DFT results

When the etch step H2O2(g) → H2O (near the surface, with no covalent bond to it) + O (on its neighbour Ge and a further Si), with the surface's Ge-Si parted (the first reaction of H2O2 near the Si-Ge back bond of (*Ge)(*Si)(*SiH)SiH; Ge in place of one of the site's Si neighbours) on Si(100)-(2×1) slab fully H-capped at the dimers, one H per dimer atom (surface unit cell of 1.18 nm²) is calculated with transition-state theory on RPBE//r2SCAN+rVV10 (remark: r2SCAN+rVV10 missed its lab check on barriers; another bond may react more easily), the lg(r/s⁻¹) per free surface site at 25 °C, starting from the gas at a pressure of 1 Torr is -14.7, the lg(r/s⁻¹) per free surface site at 250 °C, starting from the gas at a pressure of 1 Torr is -7.4 and the lg(r/s⁻¹) per free surface site at 600 °C, starting from the gas at a pressure of 1 Torr is -3.4. When the reaction SiHCl3(g) → SiHCl2* + Cl* (dissociative adsorption; the two halves go to the two atoms of one dimer) at whichever two nearby dimer atoms give the lowest path (bare Ge and bare Ge) on clean Si(001)-2×1 with its top two layers of Ge (surface cell area 2.36 nm²) is calculated with transition-state theory on RPBE//r2SCAN+rVV10 (remark: r2SCAN+rVV10 missed its lab check on barriers), the log rate (base 10, s⁻¹ per free site) with the gas at 1 Torr as the initial state, at 400 °C is -5.3, the log rate (base 10, s⁻¹ per free site) with the gas at 1 Torr as the initial state, at 600 °C is -3.8, the log rate (base 10, s⁻¹ per free site) with the gas at 1 Torr as the initial state, at 800 °C is -2.9 and the log rate (base 10, s⁻¹ per free site) with the gas at 1 Torr as the initial state, at 1000 °C is -2.2. We ran transition-state theory on ωB97M-V//r2SCAN+rVV10 with a CCSD(T) cluster correction on the etch step (*O)2Si(OH)2 + HF(g) → (*O)2SiF(OH) + H2O(g) (HF replacing OH) on hydroxylated α-quartz SiO₂(0001) with 9.7 geminal silanols per nm² (surface unit cell of 1.44 nm²) (remark: r2SCAN+rVV10 missed its lab check on barriers) and found that its lg(r/s⁻¹) per free surface site at 25 °C, starting from the gas at a pressure of 1 Torr is -11.4, its lg(r/s⁻¹) per free surface site at 250 °C, starting from the gas at a pressure of 1 Torr is -5.6, its lg(r/s⁻¹) per free surface site at 600 °C, starting from the gas at a pressure of 1 Torr is -2.5, its log10 of the rate constant (s⁻¹) from the adsorbed state at 25 °C is -8.1, its log10 of the rate constant (s⁻¹) from the adsorbed state at 250 °C is 0.7 and its log10 of the rate constant (s⁻¹) from the adsorbed state at 600 °C is 5.3. When the reaction N-HfCl2(NH2)* + NH3 → N-HfCl(NH2)2* + HCl (co-reactant's ligand exchange; following N-H* + HfCl4 → N-HfCl3* + HCl and then N-HfCl3* + NH3 → N-HfCl2(NH2)* + HCl; the grafted Hf is bonded to one N and three NH2 of the surface) on β-Si₃N₄(0001), surface coverage 6.0 NH₂ nm⁻² and 6.0 NH nm⁻² (surface cell area 1.50 nm²) is calculated with transition-state theory on RPBE//r2SCAN+rVV10 (remark: r2SCAN+rVV10 missed its lab check on barriers; the products lie above the transition state), the log rate (base 10, s⁻¹ per free site) with the gas at 1 Torr as the initial state, at 100 °C is -8.9, the log rate (base 10, s⁻¹ per free site) with the gas at 1 Torr as the initial state, at 200 °C is -6.6, the log rate (base 10, s⁻¹ per free site) with the gas at 1 Torr as the initial state, at 300 °C is -5.0, the log rate (base 10, s⁻¹ per free site) with the gas at 1 Torr as the initial state, at 400 °C is -3.9, the common logarithm of the rate constant in s⁻¹ for going from an intermediate over the barrier at 100 °C is -0.6 and the common logarithm of the rate constant in s⁻¹ for going from an intermediate over the barrier at 200 °C is 2.2. We ran transition-state theory on RPBE//r2SCAN+rVV10 on the etch step *InCl2 + Cl2(g) → *InCl2-Cl + Cl (on 1 As and 1 In) (Cl2 splitting its Cl-Cl bond; once the site has reacted with 2 Cl2) on unpassivated In₀.₅Ga₀.₅As(110) surface (surface unit cell of 1.46 nm²) (remark: not checked against measurements; a barrierless path may exist; a lower path may exist; a surface atom is also pulled from its site; the alloy is an ordered stand-in; the saddle may be that of another motion) and found that its lg(r/s⁻¹) per free surface site at 600 °C, starting from the gas at a pressure of 1 Torr is 0.4.